DFT results

According to LDA against the same structure relaxed again, orthorhombic CoCeB4 [#55] (compare: structure) has a LDA energy relative to the lower-energy structure reported for its trial of 57 meV/atom.

At the LDA against the same structure relaxed again level, cubic magnesium telluride [#223] (compare: structure) shows a LDA energy relative to the lower-energy structure reported for its trial of 116 meV/atom.